Calculated properties

r2SCAN+rVV10 predicts that monoclinic (P21/c) Hf0.5Zr0.5O2 with S on 3.12% of the anion sites (stress-free, Hf₁₆Zr₁₆O₆₂S₂ SQS supercell, one configuration) has an effective coordination number of Hf of 6.7, a mean bond length of Hf of 2.136 Å, an effective coordination number of Zr of 6.6, a mean bond length of Zr of 2.152 Å, an effective coordination number of O of 3.4 and a mean bond length of O of 2.140 Å.
r2SCAN+rVV10 predicts that the polar o-phase of Hf₀.₅Zr₀.₅O₂ (Pca2₁) (polar-phase (111) in-plane lattice, ε_∥ = +2%, this phase in its lowest-energy epitaxial orientation, single quasirandom Hf₁₆Zr₁₆O₆₄ supercell) has an effective coordination number of Hf of 6.7, a mean bond length of Hf of 2.143 Å, an effective coordination number of Zr of 6.6, a mean bond length of Zr of 2.154 Å, an effective coordination number of O of 3.4 and a mean bond length of O of 2.148 Å.
r2SCAN+rVV10 gives the monoclinic P21/c phase of HfO₂ with 1.56% uncompensated vacancies on the O sublattice (pseudomorphic to the polar phase's (001) plane biaxially strained by 0%, adopting its own minimum-energy orientation, Hf₃₂O₆₃ cell) an effective coordination number of Hf of 6.6, a mean bond length of Hf of 2.123 Å, an effective coordination number of O of 3.4 and a mean bond length of O of 2.124 Å.
r2SCAN+rVV10 predicts that the polar o-phase of HfO₂ (Pca2₁) (coherent with the (011) plane of the polar phase at -1% biaxial strain, in its own most stable orientation) has an effective coordination number of Hf of 6.8, a mean bond length of Hf of 2.126 Å, an effective coordination number of O of 3.4 and a mean bond length of O of 2.124 Å.